r²SCAN predicts that Cu₄SiGeTe₆ (space group #8) (biaxially strained by -0.8% in the (100) plane) has an electronic DOS in a window of about ±0.4 eV centered on the Fermi energy of 0.202 states/eV per atom, an energy relative to the unstrained structure of 1.178 meV atom⁻¹ and an average in-plane stress (σ_xx + σ_yy)/2 (tensile > 0) of -0.939 GPa.
HSE06 predicts that Ca5CrNi2O8 (space group P4/mmm) has an electronic DOS in a window of about ±0.4 eV centered on the Fermi energy of 0.117 states/eV per atom, a DOS spin polarization near E_F of -41.96 % and a largest on-site spin moment of 2.803 μ_B.
HSE06 predicts that In₈N₃As₄P (space group #156) has an electronic DOS in a window of about ±0.4 eV centered on the Fermi energy of 0.074 states/eV per atom.
vdW-DF-C09 predicts that Al4B3N3As4 (space group R3m) has an electronic DOS in a window of about ±0.4 eV centered on the Fermi energy of 0.200 states/eV per atom.
GGA-PBEsol predicts that MoCoGe (space group #62) (pressure: 6 GPa) has an electronic DOS in a window of about ±0.4 eV centered on the Fermi energy of 0.905 states/eV per atom.
MS-PBEl gives weberite-type Ag₂Te₂O₇ (biaxially strained by +1.5% in the (001) plane) (remark: doubtful: the average over energy may be far from the value at the Fermi level itself, and can even change the other way) an electronic DOS in a window of about ±0.4 eV centered on the Fermi energy of 0.303 states/eV per atom.
GGA-PBEsol gives BaCa3Rh6Cu2 (space group R3m) (-1.2% uniaxial strain along [0001]) an electronic DOS in a window of about ±0.4 eV centered on the Fermi energy of 0.926 states/eV per atom, an energy relative to the unstrained structure of 1.056 meV atom⁻¹ and a σ (uniaxial, tension positive) of -1.699 GPa.
LDA predicts that Al₃B₅N₅P₃ (space group #156) has an electronic DOS in a window of about ±0.4 eV centered on the Fermi energy of 0.290 states/eV per atom.
GGA-PBEsol predicts that Co₂Cu₂NiAl₅ (space group #2) has an electronic DOS in a window of about ±0.4 eV centered on the Fermi energy of 0.450 states/eV per atom.
LDA gives CoNi₃Si₄ (space group #26) (biaxially strained by -1.5% in the (001) plane) an electronic DOS in a window of about ±0.4 eV centered on the Fermi energy of 0.282 states/eV per atom.
r²SCAN gives orthorhombic MnCoSi (space group #62) (ε_biax = +3% in the (001) plane, all other strains zero) an electronic DOS in a window of about ±0.4 eV centered on the Fermi energy of 0.298 states/eV per atom, a DOS spin polarization near E_F of -0.55 % and a largest on-site spin moment of 3.557 μ_B. Measurements on unstrained MnCoSi (TiNiSi type, Pnma) find an ordered moment of 3 μB (for Mn, approximate).
GGA-PBEsol predicts that FePt₆Au (space group #139) (fixed FePt₆Cu cell) has an electronic DOS in a window of about ±0.4 eV centered on the Fermi energy of 1.057 states/eV per atom and a largest on-site spin moment of 3.126 μ_B.
GGA-PBEsol predicts that Ru6Al4SiGe (space group C2/m) has an electronic DOS in a window of about ±0.4 eV centered on the Fermi energy of 0.564 states/eV per atom.
GGA-PBEsol gives NbWFe2Co8 (space group P-4m2) an electronic DOS in a window of about ±0.4 eV centered on the Fermi energy of 1.298 states/eV per atom, a DOS spin polarization near E_F of -50.12 % and a largest on-site spin moment of 2.617 μ_B.
r²SCAN gives MgCoNi₃O₈ (space group #166) (ε_biax = +3% in the (11-20) plane, all other strains zero) an electronic DOS in a window of about ±0.4 eV centered on the Fermi energy of 0.666 states/eV per atom, an energy relative to the unstrained structure of 14.58 meV atom⁻¹ and an average in-plane stress (σ_xx + σ_yy)/2 (tensile > 0) of 7.287 GPa.
r²SCAN gives Ba₂SrY₃Ag₃Al₃ (space group #44) (fixed Ba₂SrY₃Ag₃In₃ cell) an electronic DOS in a window of about ±0.4 eV centered on the Fermi energy of 0.687 states/eV per atom.